DFT results

Formula & Space group & System & Method & Remark & Result & observed \\
\hline
RbBi2 & Fd-3m & - & r2SCAN & - & lattice constant a 9.625 Å & a = 9.609 Å (C15) \\
Rh2O3 & R-3c & neutral H interstitial, 40-atom cell & WC & doubtful: the moment doesn't fit the electron count, so bands are partly filled on this k-mesh & net magnetic moment of the simulation cell (spin only) 0.662 μB; maximum atom-resolved spin moment 0.325 μB & - \\
CSi$_5$ & C2/m & - & GFN1-xTB (tight binding) & - & electronic density of states near the Fermi level (within about 0.4 eV) 0.140 states/eV per atom; G$_H$ 54.71 GPa; Young's modulus E in the Hill approximation 141.3 GPa; Poisson's ratio ν$_H$ in the Hill approximation 0.291; Vickers hardness (empirical model) 8.261 GPa; longitudinal wave velocity of the polycrystalline aggregate 8.825 km s⁻¹ & - \\
wurtzite aluminum nitride & - & neutral aluminum vacancy defect (VAl), 48-atom host supercell, Al-rich regime & MACE-MPA-0 (machine-learned potential) & - & defect formation enthalpy ΔH$_f$ 7.87 eV & - \\
D019 yttrium trialuminide (0001) surface & - & film thickness 4.6 Å & PBE & - & electronic density of states near the Fermi level (within about 0.2 eV) 0.374 states/eV per atom & - \\
Ta$_2$MoC$_3$ & C2/m & - & LDA & - & atomic volume 10.6 Å³ per atom & - \\
In$_2$TeSe (110) surface & P4/mmm & film thickness 12.2 Å & PBE & - & mean nearest-neighbour distance 2.921 Å; film thickness (nucleus to nucleus) 10.09 Å; separation of the closest pair of atoms 2.775 Å & - \\
Ga$_4$AlN$_3$P$_2$ & R3m & - & PBEsol & - & enthalpy of formation -0.42 eV/atom & - \\
WMoSe$_4$ & P$\bar{6}$m2 & neutral antisite selenium on the molybdenum sublattice (SeMo), in-plane strain: -1.2% biaxial, plane: (0001), cell size: 24 atoms, μ$_i$ = μ$_i$(pure element) & PET-OMat-S+D3(BJ) (machine-learned potential) & - & defect formation enthalpy ΔH$_f$ 4.81 eV & - \\
BiSbSe$_3$ & - & neutral antisite antimony on the selenium sublattice (SbSe) (next to 3 Sb) in a sheet, 35-atom simulation cell, biaxially strained in-plane by +1.5% & HSE06 & - & calculated widest gap in the density of states around E$_F$ 0.635 eV; calculated HOMO-LUMO energy gap ΔE$_{HL}$ 0.174 eV; maximum atom-resolved spin moment 0.115 μB & - \\
Zn3CdGe2Si2O12 & P1 & - & MACE-MPA-0 (machine-learned potential) & - & polycrystalline transverse sound velocity 4.201 km s⁻¹; θ$_D$^el 659.4 K & - \\
potassium tetrafluoroaurate & I4/mcm & substitutional selenium impurity at the fluorine site (SeF), site fraction 1/16 & HSE06@PBE & doubtful & calculated widest gap in the density of states around E$_F$ 1.551 eV & - \\